Calculated properties

VNi5In [P4/mmm], neutral Ni vacancy (12-fold site), 28-atom cell | DFT (r2SCAN) | average DOS within approximately ±0.4 eV of the Fermi level: 0.665 states/eV per atom
RuAgO3 [Pmmm], neutral H interstitial, 30-atom cell | hybrid DFT (HSE06) | average DOS within approximately ±0.4 eV of the Fermi level: 0.235 states/eV per atom
Al₅Cu₇Zr [Cm], neutral V_Cu (site 2 of 3), periodic cell with 26 atoms | r2SCAN-L | average DOS within approximately ±0.4 eV of the Fermi level: 0.340 states/eV per atom
Pt₇Mg [Fm-3m] | r2SCAN+SOC | average DOS within approximately ±0.4 eV of the Fermi level: 0.939 states/eV per atom